DFT results

With HSE06, we obtain for CuAl2SbTe2 in I-4m2 a theoretical least direct gap of 1.48 eV and a theoretical band gap with spin-orbit coupling of 1.27 eV. With r²SCAN, we obtain for rhombohedral Hf3 Li2 Te7(0001) surface in R3 a surface energy of 0.1 J/m². Calculations on Ga2Ge2O7 in P2/m with r²SCAN yield a net moment of 0.0 μB per atom. Calculations on monoclinic MnAsO4 (manganese(III) arsenate) in P2_1/c with r²SCAN yield an overpotential of oxygen evolution of 0.77 V, a free energy of the step from OH to O of 2.00 eV, a free energy of adsorbed OH of 1.26 eV and a distance from 1.6 eV of the free energy of the step from OH to O of 0.40 eV.